An O atom (bonded to 3 In; 3.95 Å from the defect) at interstitial H (charge +1; as a hydroxyl; nearest metals In at 2.6 Å, In at 2.7 Å, In at 2.8 Å, In at 2.9 Å and In at 3.1 Å) in amorphous In2O3 was studied in r²SCAN (remark: not checked against measurements; a learned potential made the glass; without the cell's charged background, about 0.2 eV higher per unit of positive charge; with the core hole its sign may differ), where its initial-state O 1s core-level binding energy shift relative to the O average in the defect-free film equals -0.52 eV and its defect-induced initial-state shift in the O 1s binding energy of the same atom equals 0.07 eV.

The reaction Y(HCOO)* + HCOOH(g) → Y(HCOO)2* + H* (on O) at a top Y atom (originally bonded to 5 O) on pristine bixbyite Y2O3(111) surface (1.94 nm² surface cell) was studied in ωB97M-V//r2SCAN+rVV10 (remark: not checked against measurements; a state may be metastable), where its reaction energy of ligand uptake equals -2.34 eV.

Within PBEsol ΔSCF on r2SCAN+rVV10 geometries, a surface O atom (bonded to H and Si; 3.3 Å below the surface's top heavy atom; one of 4 alike) of (101)-oriented α-cristobalite SiO2 with surface concentrations of 2.4 × 10¹⁴ OSi(CH3)3/cm² and 2.4 × 10¹⁴ OH/cm² (remark: its lab check passed, but had no case like this; one of several forms of this termination) is found to have an O 1s core ionization energy (vacuum-level reference, calibrated using one measured peak) of 537.68 eV and an O 1s BE shift from the substrate signal of 0.46 eV.

Within PBE0-D3(BJ)//ωB97X-D3(BJ), the gas-phase dissociative ionization e⁻ + C2H4 → C2H3⁺ + H + 2 e⁻ (parent molecule: ethylene) is found to have a thermochemical threshold at 0 K of 13.25 eV.

Within ωB97M-V//ωB97X-D3(BJ), the gas-phase dissociative ionization e⁻ + C6H5Cl → Ph⁺ + Cl + 2 e⁻ (parent molecule: chlorobenzene) is found to have a thermochemical threshold at 0 K of 12.29 eV.

RuClBr⁻ formation by electron attachment to gas-phase RuCl2Br with loss of a neutral chlorine atom was studied in ωB97M-V//ωB97X-D3(BJ) (remark: not checked against measurements), where its thermochemical threshold at 0 K equals -0.44 eV.

Within r2SCAN+rVV10, the reaction B (second layer) + Ge (top layer) → B (top layer) + Ge (second layer) (direct exchange between the top two layers; the two bonded atoms swap places directly, with no adatom or vacancy to help) on clean Ge(001) 2×1 (2.56 nm² surface cell) (remark: a bare dimer is flat rather than buckled in some state) is found to have a ΔE_ZPE of activation of -0.04 eV and a zero-point correction to ΔE_rxn of 0.01 eV.

rutile-phase TiO2 containing 2 Al in place of Ti and 1 vacant O site per 16 formula units (lowest arrangement found, (110) film strained 50% of the way to the lattice of RuO2, space group Cm, the ideal rutile cell's axes a ≤ b, single domain at 0 K and fixed strain) was studied in DFT-LDA (remark: the same calculation in r2SCAN+rVV10 missed its lab check; the rutile cell can't hold a distortion that may lower it; for one orientation of the dopants; the cell is polar, so this may be a frozen ferroelectric's response; undoped rutile TiO2 comes out much too soft), where its Tr(ε_static)/3 equals 102, its static εr perpendicular to the film surface equals 88.1, its static κ along the a axis equals 76.6, its εb(0) equals 76.6 and its static k value in the c direction equals 152.

Within PBEsol ΔSCF on r2SCAN+rVV10 geometries, a C atom (bonded to 3 H and Si; C-Si 1.84 Å) of intact adsorbed SiMe2(NMe2)2 on amorphous Al2O3 with 7.2 OH per nm² (coverage 0.90 per nm²) (remark: not checked against measurements; one small patch, and a learned potential made the glass; the surface is metastable, as it has a lower form) is found to have a C 1s photoemission peak shift on the binding-energy scale, taking C coordinated to 3 H and one Si in vapor-phase SiMe2(NMe2)2 as zero of 0.01 eV.

Within r2SCAN + a Boltzmann size-effect model, C54 titanium disilicide ((101)-oriented top face, current lying in the (101) plane and normal to [10-1], single-crystalline, specularity p = 0, setting with a < b < c) (remark: not checked against measurements; its bulk resistivity comes from a calculation that missed its lab check) is found to have a thin-film resistivity at 295 K and 5 nm thickness of 22.5 μΩ cm, a thin-film resistivity at 295 K and 10 nm thickness of 16.8 μΩ cm and a thin-film resistivity at 295 K and 20 nm thickness of 13.8 μΩ cm.

An H atom (of a hydroxyl; nearest O at 1.022 and 1.47 Å; its O has Zn at 1.98 Å (which has 4 O), Zn at 2.00 Å (4 O), Zn at 2.09 Å (4 O)) at interstitial H (charge +1; as a hydroxyl; nearest metals Zn at 2.3 Å, Zn at 2.3 Å, Zn at 2.7 Å, Zn at 2.7 Å and Ga at 2.8 Å) in amorphous phase of In-Ga-Zn-O with 2:1:3 cation stoichiometry was studied in HSE06 on r2SCAN geometries (remark: such values missed their lab check, which had only other elements; a learned potential made the glass), where its ²H C_Q equals 0.146 MHz and its asymmetry ηQ of the quadrupole coupling tensor equals 0.08.

Within HISS, near-interface oxygen vacancy in a-HfO2/a-In2O3 (in a-In2O3 6.5 Å from interface 2, at a site bound to 4 In, Fermi energy at the a-In2O3 valence-band edge, against the isolated O2 molecule) (remark: one site in one model; not converged with the cell's size; not checked against measurements) is found to have an E_f (q = +1) of 1.13 eV and an E_f (q = 0) of 3.78 eV.

An In atom (bonded to 6 O at 2.09 to 2.43 Å) in amorphous In-Ga-Zn oxide (In:Ga:Zn = 10:1:1) (defect-free, quenched sample 2) was studied in HSE06 on r2SCAN geometries (remark: such values missed their lab check, which had only other elements; a learned potential made the glass), where its quadrupole coupling constant C_Q of ¹¹⁵In equals 200 MHz.

Within DFT-LDA, a 5-layer stack of MoS2 in AbA BcB CbC BaB AcA stacking (stacking notation starts at the bottom, capitals mark anions) (remark: not checked against measurements; the LDA lacks long-range dispersion) is found to have an interlayer binding energy Eb per interface of 12.66 meV/Å².

Within r2SCAN+rVV10, the reaction hexyne → C6H10* (in which its C bonds to the surface's N; hexyne = 3-hexyne) on clean TiN(100) surface (1.16 nm² supercell) is found to have a newly formed C-N bond length in the product of 1.46 Å.

one He atom on free-standing graphene with a divacancy was studied in rev-vdW-DF2 on r2SCAN+rVV10 geometries (remark: r2SCAN+rVV10 missed its lab check on the few such cases measured), where its ΔE_ads in the physisorption well (negative when bound) equals -0.022 eV.